First-principles data

clean (0001) face of Al2O3 in the alpha phase, C atom (bonded to O and Co; one of 2 alike) of intact adsorbed CoCp(CO)2, coverage 0.73 × 10¹⁴ cm⁻² by r2SCAN on r2SCAN+rVV10 geometries => Bader charge on C in the ground state 0.93 e
pristine (-111) facet of m-HfO2, C atom (bonded to O and Mo, and to O of the surface) of intact adsorbed Mo(CO)6, coverage 0.76 × 10¹⁴ cm⁻² by r2SCAN on r2SCAN+rVV10 geometries (remark: less sure, as electrons probably drifted into a level that the hole pulls down) => net Bader charge of the core-ionized carbon atom, core-hole charge included 0.39 e, Bader electrons gained by the adsorbate upon core-hole creation (overestimates the charge transfer) 0.69
clean (111) surface of rhodium, C atom (bonded to 2 O and C) of intact adsorbed EtCOOH, coverage 1.01 × 10¹⁴ cm⁻² by r2SCAN on r2SCAN+rVV10 geometries => Bader charge on C in the ground state 1.56 e, net Bader charge of the core-ionized carbon atom, core-hole charge included 0.36 e, Bader electrons gained by the adsorbate upon core-hole creation (overestimates the charge transfer) 0.88
Ru(0001)-(1×1)-H with H in all fcc hollows, C atom (bonded to 2 H, N and C) of intact adsorbed BuNH2, coverage 0.99 × 10¹⁴ cm⁻² by r2SCAN on r2SCAN+rVV10 geometries => Bader charge on C in the ground state 0.35 e
clean Si-Co-Si trilayer-terminated CoSi2(111), C atom (in CF2; bonded to 2 F, and to Si and Co of the surface) of reacted CF3 (split into CF2 (on Co and Si) and F (on Si)), coverage 0.91 × 10¹⁴ cm⁻² by r2SCAN on r2SCAN+rVV10 geometries (remark: other products may be lower) => Bader charge on C in the ground state 0.56 e, net Bader charge of the core-ionized carbon atom, core-hole charge included 0.01 e, Bader electrons gained by the adsorbate upon core-hole creation (overestimates the charge transfer) 0.94
half-monolayer (2×1) phase of O in triply coordinated sites on Mo(110), C atom (in C8H10O2Ru; bonded to O and Ru, and to 3 Mo of the surface) of reacted tricarbonyl(2,3-dimethylbutadiene)ruthenium (split into C8H10O2Ru (on Mo and O) and CO (on Mo)), coverage 0.89 × 10¹⁴ cm⁻² by r2SCAN on r2SCAN+rVV10 geometries (remark: other products may be lower) => Bader charge on C in the ground state 0.28 e, net Bader charge of the core-ionized carbon atom, core-hole charge included -0.40 e, Bader electrons gained by the adsorbate upon core-hole creation (overestimates the charge transfer) 1.10
4H-silicon carbide, defect pair of an Al dopant on a Si site and an O interstitial defect, 4H host, defect of charge -1 at the Si site having 4 C atoms between 1.88 and 1.89 Å away by r²SCAN => Bader partial charge q on one carbon atom lying 3.2 Å from the defect center -2.75 e, Si Bader charge averaged over 2 atoms located 3.3 Å from the center of the defect 2.74 e, C Bader charge averaged over 2 atoms located 3.4 Å from the center of the defect -2.77 e, Bader partial charge q on one silicon atom lying 3.9 Å from the defect center 2.74 e
a-SiO2 (4.1 Si-CH3/nm²), C atom (in a molecule with no bond to the surface; bonded to 3 H and C; one of 4 alike) of intact adsorbed Si(OEt)4, coverage 0.69 × 10¹⁴ cm⁻² by r2SCAN on r2SCAN+rVV10 geometries (remark: one small patch, and a learned potential made the glass) => Bader charge on C in the ground state 0.00 e, net Bader charge of the core-ionized carbon atom, core-hole charge included -1.12 e, Bader electrons gained by the adsorbate upon core-hole creation (overestimates the charge transfer) 0.04, full span of initial-state C 1s XPS shifts within the set of like atoms (highest − lowest) 0.32 eV
bare Co(0001), C atom (in C2H5S; bonded to 3 H and C) of reacted EtSH (split into C2H5S (on Co) and H (on Co)), coverage 1.19 per nm² by r2SCAN on r2SCAN+rVV10 geometries (remark: other products may be lower; the hole is probably overscreened in this small cell) => net Bader charge of the core-ionized carbon atom, core-hole charge included -1.12 e, Bader electrons gained by the adsorbate upon core-hole creation (overestimates the charge transfer) 0.48
clean (100) surface of TiN, C atom (in C3H8N; bonded to 3 H and C) of the adsorbed product of the step Hf(NEtMe)4 → Hf(NEtMe)3* + NEtMe*, coverage 0.86 × 10¹⁴ cm⁻² by r2SCAN on r2SCAN+rVV10 geometries (remark: the product may have lower forms; the hole is probably overscreened in this small cell) => net Bader charge of the core-ionized carbon atom, core-hole charge included -1.12 e, Bader electrons gained by the adsorbate upon core-hole creation (overestimates the charge transfer) 0.64
cubic cobalt aluminide in Pm-3m, cubic, V_Al–C complex, C coordinated by 4 Co and 1 Al by r²SCAN (remark: run without spin, though r2SCAN would give the crystal moments) => partial charge on carbon from Bader analysis -1.01 e, C Bader volume 9.8 Å³
O-covered Ir(111) (0.25 ML, fcc sites, 2×2), C atom (bonded to O and Mo, and to O of the surface) of intact adsorbed Mo(CO)6, coverage 0.98 × 10¹⁴ cm⁻² by r2SCAN on r2SCAN+rVV10 geometries (remark: partly dissociated, with a bond stretched by over 18%; at best metastable, as a reacted form is lower; a bond of the surface opens) => Bader charge on C in the ground state 1.58 e, net Bader charge of the core-ionized carbon atom, core-hole charge included 0.57 e, Bader electrons gained by the adsorbate upon core-hole creation (overestimates the charge transfer) 1.41